Calculated properties

r2SCAN+U gives starovaite (KCu₅V₃O₁₃) a G-modulus of 37 GPa and an E of 98 GPa.
r2SCAN, from the optical spectrum gives Nb₄NiSi in P4/mcc an ωp,intra of 2.71 eV.
r2SCAN meta-GGA gives the (100) surface of Cu2ZnSiSeS3 in P1 a surface formation energy of 0.49 J m-2.
r2SCAN+rVV10 predicts that ordered Hg₀.₄Cd₀.₄Zn₀.₂Te (3 0 2̄) in C2 has a surface formation energy of 0.34 J m-2.
r2SCAN, quasi-harmonic to first order gives CaRuRhSi₂ in I4̄m2 a r²SCAN orientation-averaged coefficient of linear thermal expansion at room temperature of 8.3 ppm/K, a r²SCAN mean coefficient of linear thermal expansion (CLTE) between 300 and 1000 K of 9.0 ppm/K, an average Grüneisen parameter at room temperature (r2SCAN) of 1.37, a (∂P/∂T)_V at room temperature (r2SCAN) of 3.02 MPa/K, a linear thermal expansion coefficient along the a axis at room temperature (r2SCAN) of 6.2 ppm/K and an axial thermal expansivity along b at room temperature from r²SCAN of 6.2 ppm/K.
r2SCAN meta-GGA predicts that Ta₄CN (1 0 0) in C2/m has a surface formation energy of 3.08 J m-2.
r2SCAN+rVV10 gives Nb₃S₂ in Pnma a density ρ of 7.25 g/cc, an energy relative to the most stable decomposition products of 78 meV/atom, an E_coh per atom of 6.17 eV atom⁻¹ and a total DOS at the Fermi energy of 0.43 per eV per atom.
r2SCAN meta-GGA gives Zr3GeO8 in P-43m a bulk modulus of 237 GPa.
DFT (PBEsol) gives SiTeS in P2₁/c a density ρ of 3.59 g/cc and an energy relative to the most stable decomposition products of 39 meV/atom.
DFT (PBEsol) predicts that the (113) surface of ZrMo7 in P4/mmm has a work function φ of 4.23 eV.
r2SCAN+U gives CuNiMnO₄ in Imma a density ρ of 5.63 g/cc and an energy relative to the most stable decomposition products of 50 meV/atom.
r2SCANh gives In₂TeO₆ in P321 a computed minimum direct band gap of 3.04 eV, a computed SOC-corrected band gap of 3.04 eV, a density ρ of 6.83 g/cc and an energy relative to the most stable decomposition products of -101 meV/atom.